Simulation summary

1. As dangling bond backed by one each of As, Ga and In, with an OH group added, near the interface of Al2O3 on As-terminated In0.5Ga0.5As(001), bottom As-terminated (001) In0.5Ga0.5As/Al2O3 interface #2, site 1.3 Å into In0.5Ga0.5As: r2SCAN (remark: one site in one model; shallow levels aren't counted; a lower structure may be missing; the passivant doesn't stay bonded at the defect; the defect moves or rebonds away from this site; its depth differs with its charge) stable charge from the valence band maximum to the conduction band minimum of In0.5Ga0.5As -2 e